First-principles data

crystal, space group, case, theory, result
α-GeTe, R3m, +1% biaxial strain in the (11-20) plane, LDA, "energy relative to the unstrained cell 1.743 meV/atom; mean in-plane stress, positive in tension 1.010 GPa"
cubic perovskite potassium tantalate, -, +2% biaxial strain in the (001) plane, PET-OMAD-S+D3(BJ) (machine-learned potential), "energy relative to the unstrained cell 14.62 meV/atom; mean in-plane stress, positive in tension 8.982 GPa"
rock-salt strontium selenide, -, -3% biaxial strain in the (001) plane, PBEsol, "energy relative to the unstrained cell 22.67 meV/atom; mean in-plane stress, positive in tension -4.327 GPa"
6H-silicon carbide, P6_3mc, -1.5% uniaxial strain along [0001], Tersoff (force field), "energy relative to the unstrained cell 4.026 meV/atom; uniaxial stress, positive in tension -8.589 GPa"
Cu, Fm-3m, "+1.6% biaxial strain in the (001) plane, other dimensions held", GFN1-xTB (tight binding), "energy relative to the unstrained cell 3.314 meV/atom; mean in-plane stress, positive in tension 2.231 GPa"
antifluorite lithium sulfide, -, -2% uniaxial strain along [111], PET-OMAD-S (machine-learned potential), "energy relative to the unstrained cell 1.465 meV/atom; uniaxial stress, positive in tension -1.587 GPa"
SnGeO4, I-4m2, -3% biaxial strain in the (100) plane, rigid-ion Morse (force field), "energy relative to the unstrained cell 25.79 meV/atom; mean in-plane stress, positive in tension -12.61 GPa"
zinc-blende CdS, F-43m, -1.2% biaxial strain in the (001) plane, PET-OMAD-S (machine-learned potential), "energy relative to the unstrained cell 1.068 meV/atom; mean in-plane stress, positive in tension -0.573 GPa"